First-principles data

## Sb2RuCoO6 [P4mm]
LDA results
remark: doubtful
energy of formation: -1.19 eV/atom

## Ga2AlAs2Sb [Cm]
PBE results
energy of formation: -0.30 eV/atom

## RbKZn2F6 [Fm-3m]
PBE results
energy of formation: -2.53 eV/atom

## BST 50/50 [Fm-3m]
PBE results
remark: doubtful: it includes the strain energy of another functional's geometry
energy of formation: -3.26 eV/atom